First-principles data

With DFT (PBEsol), we obtain for a v_Si (q = 0) center (site 5 of 5) in SnCSi₁₄ (P4̄2m) (relative to the pure elements, supercell of 32 atoms) an energy of formation of 1.65 eV.
With revPBE, we obtain for a v_Ta (q = 0) center in barium aluminum tantalate (P4/mmm) (relative to the pure elements, supercell of 40 atoms) (remark: doubtful: it includes the strain energy of another functional's geometry) an energy of formation of 14.20 eV.
Calculations on a neutral Zn vacancy in MgZnSn2O6 (R3) (40-atom cell, from the pure elements) with DFT (PBEsol) yield an energy of formation of 6.42 eV.
Calculations on a neutral W vacancy (site 1 of 2) in WTe2 (Pmn21) (24-atom cell, Te-rich) with PBE+D3(BJ) yield an energy of formation of 1.55 eV.
Calculations on a v_Sb (q = 0) center in Al₂AsSb (R3m) (relative to the pure elements, supercell of 28 atoms) with SevenNet-0 (machine-learned potential) yield an energy of formation of 2.04 eV.
Calculations on a neutral Na-on-Al antisite in NaAlSi (P4/nmm) (24-atom cell, from the pure elements) with DFT-LDA (remark: doubtful: it includes the strain energy of another functional's geometry) yield an energy of formation of 1.34 eV.
Calculations on a neutral Cu interstitial in Ba2FeNbO6 (P4/mmm) (30-atom cell, from the pure elements) with DFT (PBEsol) (remark: not the ground state) yield an energy of formation of 4.04 eV.
With DFT (r2SCAN), we obtain for a v_Cl (q = 0) center in cobalt chloride (C2/m) (Co-rich limit, 36-atom supercell) (remark: doubtful: it includes the strain energy of another functional's geometry) an energy of formation of 1.35 eV.
With DFT-LDA, we obtain for a v_Hf (q = 0) center (site 1 of 3) in hafnium zirconium selenide (Hf₃ZrSe₈) (P2/m) (relative to the pure elements, supercell of 24 atoms) (remark: doubtful: it includes the strain energy of another functional's geometry) an energy of formation of 7.21 eV.
With DFT (PBE), we obtain for a neutral O vacancy in scheelite-type LuVO4 (I41/a) (24-atom cell, from the pure elements) an energy of formation of 5.02 eV.
With MACE-MPA-0 (machine-learned potential), we obtain for a v_Si (q = 0) center (site 2 of 2) in zinc metasilicate (Imm2) (relative to the pure elements, supercell of 30 atoms) an energy of formation of 11.68 eV.
With r²SCAN+SOC, we obtain for a Nb_Al (q = 0) center in Ti-Nb-Ru-Al compound TiNbRu₄Al₂ (R3̄m) (relative to the pure elements, supercell of 32 atoms) (remark: doubtful: it includes the strain energy of another functional's geometry) an energy of formation of 0.61 eV.
Calculations on a Sn_Ge (q = 0) center in Si₂GeSn (P3m1) (relative to the pure elements, supercell of 36 atoms) with DFT (r2SCAN) yield an energy of formation of 0.13 eV.
Calculations on a neutral Ti-on-Nb antisite in TiNbCN (P-1) (32-atom cell, from the pure elements) with PET-MAD-S 1.6 (machine-learned potential) yield an energy of formation of -1.22 eV.
Calculations on a v_Se (q = 0) center in a sheet of WSSe (supercell of 36 atoms at an in-plane biaxial strain of -1%, chemical potentials of the pure elements) with r²SCAN+rVV10 (remark: doubtful: it includes the strain energy of another functional's geometry) yield an energy of formation of 2.53 eV.
With DFT (r2SCAN), we obtain for a v_Pt (q = 0) center (next to 2 Ge and 4 Si) in Pt₂GeSi (Pmma) (relative to the pure elements, supercell of 32 atoms) (remark: doubtful: it includes the strain energy of another functional's geometry) an energy of formation of 2.00 eV.